NiCoFe (#44), V_Fe⁰, 27-atom supercell / r2SCAN (remark: doubtful) / net spin magnetisation per cell: 43.56 μB
In2GaAlO6 (P-6m2), Cd substituting for In, 1 in 6 / PBE / net spin magnetisation per cell: 1 μB / maximum local spin moment: 0.099 μB
Ca₂NBr (#166), V_Ca⁰, biaxial ε_∥ = +2.25%, (0001) plane in the ordered lattice's basis, cell size 28 atoms / PBE+D4 / net spin magnetisation per cell: 2 μB / maximum local spin moment: 0.364 μB
CuCrO2 (C2/m), neutral Cu vacancy, 32-atom cell / PBEsol (remark: doubtful: the moment doesn't fit the electron count, so bands are partly filled on this k-mesh) / net spin magnetisation per cell: 0.853 μB / maximum local spin moment: 2.666 μB
Ag2CdO4 (I41/amd), neutral H interstitial, 28-atom cell / SCAN (remark: doubtful: the moment doesn't fit the electron count, so bands are partly filled on this k-mesh) / net spin magnetisation per cell: 0.559 μB / maximum local spin moment: 0.119 μB
BiInS3, Ge substituting for In in a sheet, 1 in 7 / PBEsol / net spin magnetisation per cell: 1 μB / maximum local spin moment: 0.171 μB
ordered In₀.₃₇₅Ga₀.₆₂₅N (#156), Zn_In (site 2 of 3), 16.7% Zn doping / PBEsol+D3 (remark: doubtful) / net spin magnetisation per cell: 0.207 μB / maximum local spin moment: 0.062 μB
Zn₂MgTe₃ (#156), P_Te (next to 1 Mg and 3 Zn), 8.33% P doping / PBEsol+D3(BJ) (remark: doubtful) / net spin magnetisation per cell: 0.317 μB / maximum local spin moment: 0.026 μB
HfO2 (P42/nmc), neutral Hf vacancy, under -3% of biaxial strain in the (001) plane, 24-atom cell / optB86b-vdW / net spin magnetisation per cell: 4 μB / maximum local spin moment: 0.512 μB
ilmenite-type MgSnO3 (R-3), In substituting for Sn, 1 in 8 / r²SCAN+rVV10 / net spin magnetisation per cell: 1 μB / maximum local spin moment: 0.106 μB
tetragonal PbTiO3 (P4mm), Bi substituting for Pb, 12.5% Bi / PBE (remark: doubtful) / net spin magnetisation per cell: 0.000 μB / maximum local spin moment: 0.000 μB
Li₂O (#166), N_O, +2% equibiaxial strain parallel to (111), N doping level 25% / rSCAN / net spin magnetisation per cell: 1 μB / maximum local spin moment: 0.648 μB
AlIn₂As₃ (#156), Ge_As (site 5 of 6), site fraction 1/24 / r2SCAN (remark: doubtful: the moment doesn't fit the electron count, so bands are partly filled on this k-mesh) / net spin magnetisation per cell: 0.556 μB / maximum local spin moment: 0.089 μB
ZnMgCs₂F₆ (#225), Sb_Zn, site fraction 1/4 / PBEsol / net spin magnetisation per cell: 1 μB / maximum local spin moment: 0.213 μB
rocksalt ScN (#225), V_Sc⁰, 32-atom supercell / LDA (remark: doubtful: the moment doesn't fit the electron count, so bands are partly filled on this k-mesh) / net spin magnetisation per cell: 0.819 μB / maximum local spin moment: 0.084 μB
RhF₃ (#167), V_Rh⁰, 32-atom supercell / PBEsol / net spin magnetisation per cell: 3 μB / maximum local spin moment: 0.452 μB
Sn₃S₅Se (#156), As_S (site 5 of 5), site fraction 1/20 / PBE+D3(BJ) / net spin magnetisation per cell: 1 μB / maximum local spin moment: 0.225 μB
wurtzite AlAs (#186), O_As, site fraction 1/24 / PBEsol (remark: doubtful) / net spin magnetisation per cell: 0.498 μB / maximum local spin moment: 0.015 μB
ZnGaAlO₄ (#74), Sb_Zn, site fraction 1/4 / PBEsol (remark: doubtful) / net spin magnetisation per cell: 0.466 μB / maximum local spin moment: 0.044 μB
ordered Ga₀.₂₅Al₀.₇₅N (#215), Hᵢ⁰, 32-atom supercell / LDA (remark: doubtful) / net spin magnetisation per cell: 0.173 μB / maximum local spin moment: 0.011 μB
TaNbO5 (P2/m), N substituting for O (site 6 of 6), 5% N / LDA / net spin magnetisation per cell: 1 μB
AlInMgO₄ (#160), Au_Mg, site fraction 1/4 / PBEsol / net spin magnetisation per cell: 1 μB / maximum local spin moment: 0.459 μB
Li2TaNbO6 (R3), neutral Nb vacancy, 40-atom cell / PBE / net spin magnetisation per cell: 5 μB / maximum local spin moment: 0.917 μB
rocksalt LiCl, Mg_Li, site fraction 1/27 / LDA (remark: doubtful: the moment doesn't fit the electron count, so bands are partly filled on this k-mesh) / net spin magnetisation per cell: 0.825 μB / maximum local spin moment: 0.167 μB
GeSiO4 (I-4), Ga substituting for Si, 1 in 5 / r2SCAN / net spin magnetisation per cell: 1 μB / maximum local spin moment: 0.192 μB
LiNbO3-type FeScO₃, Fe_Sc⁰, 40-atom supercell / r²SCAN+rVV10 / net spin magnetisation per cell: 5 μB / maximum local spin moment: 4.036 μB
ZrGeO₄ (#125), In_Ge, site fraction 1/4 / LDA / net spin magnetisation per cell: 1 μB / maximum local spin moment: 0.125 μB
B1 AgCl, Mn_Ag, site fraction 1/16 / PBE (remark: doubtful: the moment doesn't fit the electron count, so bands are partly filled on this k-mesh) / net spin magnetisation per cell: 4.963 μB / maximum local spin moment: 4.549 μB
CuAu-ordered Al₀.₅Ga₀.₅As, V_As⁰, 32-atom supercell / PBE (remark: doubtful) / net spin magnetisation per cell: 0.319 μB / maximum local spin moment: 0.030 μB
B1 MgO, P_O, site fraction 1/16 / optB88-vdW / net spin magnetisation per cell: 1 μB / maximum local spin moment: 0.482 μB
Al₃GaZn₂O₈ (#166), V_Zn⁰, 28-atom supercell / PBEsol / net spin magnetisation per cell: 2 μB / maximum local spin moment: 0.383 μB
SiO₂ (#141), N_O, 25% N doping / rSCAN / net spin magnetisation per cell: 1 μB / maximum local spin moment: 0.618 μB